Simulation summary

GdIr3B2 (P6/mmm), (11-21) surface; RPBE (remark: relaxed again to a c axis 7% longer than its try's); E<sub>ads</sub>(H) from RPBE -0.74 eV; adsorption energy of CO calculated with the RPBE functional -2.063 eV; RPBE ΔΔE_ads (H − CO) 1.33 eV
Cu<sub>15</sub>Ge<sub>4</sub> (I-43d), (111) facet; RPBE; E<sub>ads</sub>(H) from RPBE -0.26 eV; adsorption energy of OH calculated with the RPBE functional 0.07 eV; RPBE ΔΔE_ads (H − OH) -0.33 eV
ErCuSb2 (P4/nmm), (001) surface; RPBE; E<sub>ads</sub>(H) from RPBE 0.37 eV
MoCo<sub>2</sub> (Cmcm), (001) facet; RPBE; E<sub>ads</sub>(H) from RPBE -0.62 eV; adsorption energy of OH calculated with the RPBE functional -0.816 eV; RPBE ΔΔE_ads (H − OH) 0.19 eV
MoIr3 (P63/mmc), (0001) surface; RPBE; E<sub>ads</sub>(H) from RPBE -0.41 eV; adsorption energy of OH calculated with the RPBE functional -0.15 eV; RPBE ΔΔE_ads (H − OH) -0.26 eV
HfMn<sub>2</sub>Ga<sub>5</sub> (I4/mmm), (114) facet; RPBE; E<sub>ads</sub>(H) from RPBE -0.25 eV; adsorption energy of OH calculated with the RPBE functional -0.87 eV; RPBE ΔΔE_ads (H − OH) 0.61 eV
Ce<sub>3</sub>Al<sub>4</sub>Si<sub>6</sub> (P-3m1), (10-13) facet; RPBE; E<sub>ads</sub>(H) from RPBE -0.29 eV
Pd<sub>20</sub>Te<sub>7</sub> (R-3); RPBE; E<sub>ads</sub>(H) from RPBE -0.41 eV; RPBE adsorption energy difference E<sub>ads</sub>(H) − E<sub>ads</sub>(S) 0.67 eV